Computed values

GeSiC2 (R3m, #160), uniaxial strain ε = -0.5% along [0001]
functional: r2SCAN
volume: 11.6 A^3/atom